DFT results

| formula | case | method | remark | result |
|---|---|---|---|---|
| Al2O3-covered, cation-terminated In0.5Ga0.5As(001) | O vacancy (charge +2; 3.3 Å into the amorphous Al2O3 from the interface; nearest its centre are Al at 2.2 Å, O at 2.5 Å and Al at 2.5 Å) in a stack | PBEsol on HSE06 geometries | atoms' shifts narrowly missed their lab check; one small model of the interface; the alloy is an ordered stand-in | initial-state Al 2p binding-energy shift caused by the defect (one atom 2.2 Å from the defect's centre) 0.94 eV; initial-state O 1s binding-energy shift caused by the defect (one atom 2.5 Å from the defect's centre, the lower in value of 2 sorts there) 0.63 eV; initial-state O 1s binding-energy shift caused by the defect (one atom 2.5 Å from the defect's centre, the higher in value of 2 sorts there) 0.90 eV; initial-state Al 2p binding-energy shift caused by the defect (one atom 2.5 Å from the defect's centre) 0.84 eV; initial-state O 1s binding-energy shift caused by the defect (one atom 2.6 Å from the defect's centre) 0.96 eV; initial-state O 1s binding-energy shift caused by the defect (one atom 2.7 Å from the defect's centre, the lower in value of 2 sorts there) 0.88 eV |
| bilayer of a-Al2O3 on top of a-InGaZnO4 | O vacancy with added N (charge +2; spin moment 1 μB; 2.5 Å into the amorphous Al2O3 from the interface; nearest its centre are N at 0.0 Å, O at 1.3 Å and Al at 1.9 Å) in a stack | PBEsol on HSE06 geometries | atoms' shifts narrowly missed their lab check; one small model of the interface; includes a wider rearrangement of the stack; atoms move off their sites | initial-state Al 2p binding-energy shift caused by the defect (one atom 3.3 Å from the defect's centre) 0.75 eV; initial-state Al 2p binding-energy shift caused by the defect (one atom 3.5 Å from the defect's centre) 0.41 eV; initial-state O 1s binding-energy shift caused by the defect (one atom 3.6 Å from the defect's centre) 0.11 eV |
| bilayer of a-Al2O3 on top of a-InGaZn4O7 | O vacancy with added 2 H (charge +2; 1.4 Å into the amorphous Al2O3 from the interface; nearest its centre are Al at 1.3 Å, O at 1.4 Å and O at 1.5 Å) in a stack | PBEsol on HSE06 geometries | atoms' shifts narrowly missed their lab check; one small model of the interface; includes a wider rearrangement of the stack | initial-state Al 2p binding-energy shift caused by the defect (one atom 1.3 Å from the defect's centre) 1.03 eV; initial-state O 1s binding-energy shift caused by the defect (one atom 1.4 Å from the defect's centre) 1.67 eV; initial-state O 1s binding-energy shift caused by the defect (one atom 1.5 Å from the defect's centre) 0.85 eV; initial-state Zn 2p binding-energy shift caused by the defect (one atom 2.2 Å from the defect's centre) 1.08 eV; initial-state Al 2p binding-energy shift caused by the defect (one atom 2.4 Å from the defect's centre) 0.71 eV; initial-state Al 2p binding-energy shift caused by the defect (one atom 2.8 Å from the defect's centre) 0.94 eV |